[r2SCAN] W5Ta4 (space group I4/mmm): density = 18.10 g/cm^3, ⟨d_NN⟩ = 2.761 Å, a = 9.689 Å, lattice constant c = 3.212 Å, average distance from Ta to its 8 nearest neighbors = 2.809 Å
[r2SCAN] BaSrOsRhO6 (space group R3): density = 7.962 g/cm^3, ⟨d_NN⟩ = 2.105 Å, a = 5.695 Å, lattice constant c = 13.68 Å, average distance from Sr to its 9 nearest neighbors = 2.720 Å, average distance from Ba to its 9 nearest neighbors = 2.760 Å
[r2SCAN] K2O6IBr (space group R3m): density = 3.647 g/cm^3, ⟨d_NN⟩ = 1.975 Å, a = 6.106 Å, lattice constant c = 16.12 Å, average distance from Br to its 3 nearest neighbors = 1.681 Å, average distance from I to its 3 nearest neighbors = 1.808 Å
[r2SCAN] ZrTi3Co4Ge4 (space group Pm): density = 7.499 g/cm^3, ⟨d_NN⟩ = 2.443 Å, a = 6.304 Å, b-axis lattice constant = 3.817 Å, lattice constant c = 7.003 Å, conventional-cell β = 90.12 °
[HSE06] Ba2Sc2Au2TeSe5 (space group Pm): density = 6.575 g/cm^3, ⟨d_NN⟩ = 2.785 Å, a = 8.581 Å, b-axis lattice constant = 4.160 Å, lattice constant c = 9.458 Å, conventional-cell β = 106.6 °
[PBEsol] AgAu3Sn (space group Cm): density = 15.08 g/cm^3, ⟨d_NN⟩ = 2.877 Å, average distance from Ag to its 12 nearest neighbors = 2.939 Å, average distance from Au to its 12 nearest neighbors = 2.941 Å
[PBEsol] Ta2Pd4AgHg2 (space group C2/m): density = 14.56 g/cm^3, ⟨d_NN⟩ = 2.762 Å, a = 8.900 Å, b-axis lattice constant = 3.871 Å, lattice constant c = 8.976 Å, conventional-cell β = 107.0 °
[r2SCAN] Ag2AuIn (space group Imm2): density = 11.91 g/cm^3, ⟨d_NN⟩ = 2.897 Å, average distance from Ag to its 12 nearest neighbors = 2.966 Å, average distance from Au to its 12 nearest neighbors = 2.967 Å
[PBEsol] Ni3Fe2Cu3 (space group Cmmm): density = 9.010 g/cm^3, ⟨d_NN⟩ = 2.464 Å, a = 6.863 Å, b-axis lattice constant = 7.252 Å, lattice constant c = 3.543 Å, average distance from Cu to its 12 nearest neighbors = 2.501 Å
[r2SCAN] LiAlCu6 (space group P4/mmm): density = 7.266 g/cm^3, ⟨d_NN⟩ = 2.540 Å, average distance from Li to its 12 nearest neighbors = 2.559 Å, average distance from Al to its 12 nearest neighbors = 2.561 Å
[r2SCAN+D3(BJ)] SiGeSb2Se6 (space group R3): density = 5.118 g/cm^3, ⟨d_NN⟩ = 2.435 Å, a = 6.729 Å, lattice constant c = 20.31 Å, average distance from Si to its 4 nearest neighbors = 2.288 Å, average distance from Ge to its 4 nearest neighbors = 2.370 Å
[r2SCAN] Ir2AlInO8 (space group P-1): density = 8.353 g/cm^3, ⟨d_NN⟩ = 1.922 Å, a = 4.598 Å, b-axis lattice constant = 5.478 Å, lattice constant c = 5.525 Å, average distance from In to its 6 nearest neighbors = 2.129 Å
[r2SCAN] Hf4TaMo3Ge4 (space group Pm): density = 11.81 g/cm^3, ⟨d_NN⟩ = 2.635 Å, a = 6.980 Å, b-axis lattice constant = 3.547 Å, lattice constant c = 8.369 Å, conventional-cell β = 90.25 °
[r2SCAN] V3WCo4Ge4 (space group Pm): density = 9.397 g/cm^3, ⟨d_NN⟩ = 2.376 Å, a = 6.061 Å, b-axis lattice constant = 3.625 Å, lattice constant c = 6.940 Å, conventional-cell β = 90.11 °
[r2SCAN] Ti6SnGePt (space group P-6): density = 7.191 g/cm^3, ⟨d_NN⟩ = 2.630 Å, a = 7.377 Å, lattice constant c = 3.301 Å, average distance from Ge to its 9 nearest neighbors = 2.686 Å, average distance from Sn to its 9 nearest neighbors = 2.873 Å
[r2SCAN] Y2ScInN (space group P4/mmm): density = 5.612 g/cm^3, ⟨d_NN⟩ = 2.522 Å, average distance from Sc to its 2 nearest neighbors = 2.257 Å, average distance from Y to its 2 nearest neighbors = 2.400 Å